PBEsol gives platinum on the iridium site (Pt_Ir) in monoclinic Sc4IrBi2 (space group C2/c) (site fraction 1/4) a substitution energy of -0.44 eV.
MACE-MPA-0 (machine-learned potential) gives rhenium on the cobalt site (Re_Co) in Heusler MnCo2Si (space group Fm-3m) (site fraction 1/16) a substitution energy of 0.91 eV.
HSE06 predicts that In substituting for Pd (next to 2 Ga, 8 Pd and 2 Zr) in ZrPd6Ga (space group P4/mmm) (1 in 24) (remark: doubtful: it includes the strain energy of another functional's geometry) has a substitution energy of 0.05 eV.
SevenNet-0 (machine-learned potential) gives carbon on the gallium site (C_Ga) in gallium(III) antimonide (site fraction 1/16) a substitution energy of 3.38 eV.
SevenNet-l3i5 (machine-learned potential) predicts that antimony on the tellurium site (Sb_Te) in trigonal Mg2Cd2S3Te (space group P3m1) (site fraction 1/4) has a substitution energy of 1.23 eV.
HSE06 predicts that potassium on the strontium site (K_Sr) in tetragonal distrontium stannate (space group P42/ncm) (site fraction 1/8) has a substitution energy of 5.34 eV.
PBEsol predicts that Pt substituting for Cu in Cu2In2Sb (space group C2/m) (1 in 12) (remark: doubtful: it relaxed to a cell whose proportions differ from the given one's by over 8%) has a substitution energy of -1.00 eV.
PET-OMat-S (machine-learned potential) predicts that zirconium on the yttrium site (Zr_Y) (10-fold site) in monoclinic Y2NiGe6 (space group Pm) (site fraction 1/8) has a substitution energy of 0.54 eV.
MACE-MPA-0 (machine-learned potential) gives iridium on the magnesium site (Ir_Mg) (4-fold site) in orthorhombic dimagnesium silicate (space group Cmc21) (site fraction 1/12) a substitution energy of 6.90 eV.
r²SCAN+rVV10 predicts that calcium on the sodium site (Ca_Na) in cubic Fr2NaAlCl6 (space group Fm-3m) (site fraction 1/4) has a substitution energy of 0.74 eV.
optB88-vdW gives nickel on the molybdenum site (Ni_Mo) in scheelite-type calcium molybdenum oxide (space group I41/a) (site fraction 1/4) (remark: doubtful: it includes the strain energy of another functional's geometry) a substitution energy of 9.83 eV.
PBEsol gives copper on the manganese site (Cu_Mn) in trigonal Mn2Rh3Sb (space group P-3m1) (site fraction 1/12) a substitution energy of -0.11 eV.
HSE06 predicts that Si substituting for P in Ag3PSe4 (space group P-43n) (1 in 4) (remark: doubtful: it includes the strain energy of another functional's geometry) has a substitution energy of -0.73 eV.
r²SCAN+SOC predicts that lead on the tin site (Pb_Sn) (site 1 of 2) in orthorhombic SnSiGe2 (space group Pmc21) (site fraction 1/8) (remark: doubtful: it includes the strain energy of another functional's geometry) has a substitution energy of 0.52 eV.
LDA predicts that sulfur on the nitrogen site (S_N) in rhombohedral Ba4N2FBr (space group R-3m) (site fraction 1/8) (remark: doubtful: it includes the strain energy of another functional's geometry) has a substitution energy of -2.05 eV.
LDA predicts that Cd substituting for Cu in stannite Cu2HgSnSe4 (space group I-42m) (1 in 8) (remark: doubtful: it includes the strain energy of another functional's geometry) has a substitution energy of -0.03 eV.